Simulation summary

When monoclinic WPt<sub>2</sub>Pd<sub>2</sub> intermetallic (space group C2/m, monoclinic) is calculated with TPSS, the calculated band gap is 0.00 eV. When Cu2AuGaSe2S2 (space group Fmm2) (1 + 1 superlattice) is calculated with TASK, the calculated band gap is 0.00 eV. When tetragonal Ti<sub>2</sub>Pt intermetallic (space group I4/mmm, tetragonal) is calculated with HSE06, the calculated band gap is 0.00 eV. When monoclinic Mg<sub>4</sub>HgCdS<sub>2</sub>Te<sub>3</sub>Se (space group Cm, monoclinic) ((2,2) superlattice) is calculated with HSE06, the calculated band gap is 1.43 eV.